Computed values

FeTaO4 (space group P21/c), (001) surface, 5.1 Å film by GGA-PBEsol (remark: not the ground state) => electron affinity χ 5.80 eV
TaNbO5 (space group Cm), (010) surface, 7.7 Å film by GGA-PBEsol => electron affinity χ 4.06 eV
triclinic Re3Se4Cl (space group P-1, no. 2), atomically thin sheet, 2 layers by r²SCAN+rVV10 => electron affinity χ 5.31 eV
rhombohedral BiSnSbTe4 (space group R3m, no. 160), atomically thin sheet, 1 layer by r²SCAN (remark: doubtful) => electron affinity χ 4.27 eV
rhombohedral YRbS2 (space group R-3m, no. 166), (11-20) face, 6.1 Å film by HSE06@PBE => electron affinity χ 1.75 eV
3R-MoS2 (space group R3m, no. 160), atomically thin sheet, 2 layers by PBE+D3(BJ) (remark: doubtful) => electron affinity χ 4.16 eV [observed: MoS2 (P63/mmc): electron affinity = 4 eV]
tetragonal Bi2O2Se (space group I4/mmm, no. 139), (101) face, 11.1 Å film by HSE06@PBE => electron affinity χ 2.99 eV
3C-SiC, (110) face, 9.3 Å film, hydrogen-capped by HSE => electron affinity χ 2.75 eV
monoclinic GaSc5N6 (space group C2/m, no. 12), (100) face, 20.3 Å film by vdW-DF2 => electron affinity χ 3.36 eV
trigonal ordered Hg0.5Zn0.5S (space group P3m1, no. 156), (11-20) face, 7.9 Å film by AM05 => electron affinity χ 4.04 eV
BiSbS3 (space group Cm), sheet, 1 layer by r²SCAN+rVV10 (remark: doubtful) => electron affinity χ 4.99 eV
trigonal ordered Hg0.5Zn0.5S0.5Se0.5 (space group P3m1, no. 156), (11-20) face, 6.1 Å film by optB88-vdW => electron affinity χ 4.47 eV
portlandite CaH2O2, atomically thin sheet, 2 layers by vdW-DF-cx => electron affinity χ 0.81 eV
monoclinic Zn3STe2 (space group Cm, no. 8), (010) face, 6.3 Å film by HSE06@PBE => electron affinity χ 3.41 eV
SnPbS2 (space group P4/mmm), (110) surface, 11.8 Å film by GGA-PBEsol => electron affinity χ 3.30 eV
B1 ScN, (001) face, 6.8 Å film by GGA-PBE => electron affinity χ 3.33 eV
orthorhombic ordered NbAs0.5P0.5 (space group Imm2, no. 44), (010) face, 3.4 Å film by GGA-PBE => electron affinity χ 4.78 eV
scheelite-type NaO4I (space group I41/a, no. 88), (001) face, 5.9 Å film by r²SCAN => electron affinity χ 5.53 eV
trigonal Al2Ga2N3P (space group P3m1, no. 156), (11-20) face, 6.6 Å film by LDA => electron affinity χ 4.06 eV
monoclinic ordered SnSe1.25S0.75 (space group Cm, no. 8), atomically thin sheet, 3 layers by LDA (remark: doubtful) => electron affinity χ 5.51 eV
trigonal Ga2NAs (space group P3m1, no. 156), (11-20) face, 3.6 Å film by GGA-PBEsol => electron affinity χ 3.29 eV
lonsdaleite Si, (11-20) face, 9.6 Å film, hydrogen-capped by WC => electron affinity χ 3.48 eV
rhombohedral ZnAlInO4 (space group R3m, no. 160), (11-20) face, 4.9 Å film by PBE+D3 => electron affinity χ 4.53 eV
tetragonal In3As2Sb (space group I-4m2, no. 119), (100) face, 6.6 Å film by GGA-PBEsol => electron affinity χ 4.56 eV
hexagonal BaNaP (space group P-62m, no. 189), (10-10) face, 6.8 Å film by GGA-PBE => electron affinity χ 2.06 eV
HfZrS2Se2 (space group Cm), sheet, 1 layer by LDA (remark: doubtful) => electron affinity χ 5.58 eV
rocksalt LiH, (001) face, 22.1 Å film by r²SCAN => electron affinity χ 1.43 eV
trigonal ordered In0.5Ga0.5S0.5Se0.5 (space group P3m1, no. 156), atomically thin sheet, 2 layers by LDA => electron affinity χ 4.99 eV
rhombohedral ZnK4P2 (space group R-3m, no. 166), (11-20) face, 14.1 Å film by LDA => electron affinity χ 2.62 eV
hexagonal BP (space group P63/mmc, no. 194), atomically thin sheet, 2 layers by GGA-PBE => electron affinity χ 4.96 eV
trigonal ordered AlP0.5As0.5 (space group P3m1, no. 156), (11-20) face, 7.8 Å film by LDA => electron affinity χ 4.13 eV
1T-HfSe2 (space group P-3m1), sheet, 3 layers by LDA => electron affinity χ 5.35 eV